Compound	Space group	System	Method	Result
baddeleyite-type hafnium oxide	-	Mg_Hf–Nb_Hf center, defect charge -2, electron spin 1/2, point symmetry ~C1	r2SCAN on HSE06 geometries	total spin population on the Hf atoms 0.05 electrons; total spin population on the Mg atoms 0.00 electrons; total spin population on the Nb atoms 0.75 electrons; total spin population on the O atoms 0.20 electrons
ordered Hf0.5Zr0.5O2	Pc	W_Hf center, polar orthorhombic phase, Hf/Zr in alternating (001) planes, q = 0, S = 1, approx. C1 symmetry	r2SCAN on HSE06 geometries	total spin population on the Hf atoms 0.03 electrons; total spin population on the O atoms 0.43 electrons; total spin population on the W atoms 1.47 electrons; total spin population on the Zr atoms 0.07 electrons
monoclinic zirconia	P21/c	Hf_Zr–Ta_Zr center, defect charge 0, electron spin 1/2, point symmetry ~C1	PBEsol on HSE06 geometries	total spin population on the Hf atoms 0.00 electrons; total spin population on the O atoms 0.28 electrons; total spin population on the Ta atoms 0.47 electrons; total spin population on the Zr atoms 0.25 electrons
hafnium silicate (HfSiO4)	I41/amd	Ti_Hf–V_O center, net charge -1, electron spin 1/2, roughly Cs local symmetry	r2SCAN on HSE06 geometries	total spin population on the Hf atoms 0.00 electrons; total spin population on the O atoms 0.05 electrons; total spin population on the Si atoms -0.01 electrons; total spin population on the Ti atoms 0.95 electrons